compound & symmetry & theory & computed whole band gap of the insulating spin [eV] \\
\hline
SrCuPuO5 & C2/c & r2SCAN & 1.36 \\